[r2SCAN] monoclinic Ti2ZnGeS6 [No. 8]: density = 3.44 g/cc, energy relative to competing phases = 98 meV/atom, cohesive energy per atom = 4.30 eV/atom
[r2SCAN] Sc4PtGa3 [Amm2]: density = 6.27 g/cc, energy relative to competing phases = 11 meV/atom, cohesive energy per atom = 4.64 eV/atom, electronic density of states at the Fermi level N(EF) = 0.55 per eV per atom
[r2SCAN] YNbCo [P4/nmm]: density = 7.04 g/cc, energy relative to competing phases = 35 meV/atom, cohesive energy per atom = 5.14 eV/atom, electronic density of states at the Fermi level N(EF) = 0.79 per eV per atom
[r2SCAN] monoclinic V3BC2 [No. 12]: density = 5.57 g/cc, energy relative to competing phases = 33 meV/atom, cohesive energy per atom = 6.57 eV/atom, electronic density of states at the Fermi level N(EF) = 0.50 per eV per atom
[r2SCAN+rVV10] AlSn2Se5F [Pmm2]: density = 4.99 g/cc, energy relative to competing phases = 50 meV/atom, cohesive energy per atom = 3.79 eV/atom
[r2SCAN] Ni3Mo2N4 [R-3m]: density = 8.05 g/cc, energy relative to competing phases = 68 meV/atom, cohesive energy per atom = 5.16 eV/atom, electronic density of states at the Fermi level N(EF) = 0.10 per eV per atom
[r2SCAN+rVV10] W2Au3P5 [Pmn21]: density = 11.73 g/cc, energy relative to competing phases = 101 meV/atom, cohesive energy per atom = 4.77 eV/atom, electronic density of states at the Fermi level N(EF) = 0.24 per eV per atom
[r2SCAN] BaZr4Si2 [Cmcm]: density = 5.21 g/cc, energy relative to competing phases = 70 meV/atom, cohesive energy per atom = 5.51 eV/atom, electronic density of states at the Fermi level N(EF) = 0.48 per eV per atom